First-principles data

[r2SCAN] amorphous Ga-Zn-O with Ga:Zn = 5:1, Ga atom (bonded to 3 O and 1 H; to 4 O without the defect; 1.65 Å from the defect) at an O vacancy holding one H (charge +1; as H on metal; the missing O was bonded to 3 Ga and 1 Zn; nearest metals Ga at 1.7 Å, Ga at 2.1 Å, Ga at 2.3 Å, Zn at 2.8 Å and Ga at 3.5 Å) (remark: not checked against measurements; a learned potential made the glass; without the cell's charged background, about 0.2 eV higher per unit of positive charge; with the core hole its sign may differ): Ga 1s BE shift (initial state only) vs. mean Ga BE of the defect-free film = 0.64 eV, initial-state chemical shift of the Ga 1s XPS binding energy from the same atom's defect-free value = 0.64 eV